Computed values

Task: estimate the r²SCAN result for NaSrMn2F7 in Imma.
Answer: magnetic moment 0.00 μB per atom

Task: estimate the LDA result for MgIn2GeO6 in P-6m2 (external pressure of 2 GPa).
Answer: mean atomic volume 11.4 Å3/atom

Task: estimate the PBE result for Mn5Ga3Al2 in C2/m (no spin).
Answer: mean atomic volume 12.4 Å3/atom

Task: estimate the PBEsol+SOC result for YGaN2 in P3m1 (remark: doubtful).
Answer: harmonic mean of the directional hole effective masses 4.239 m₀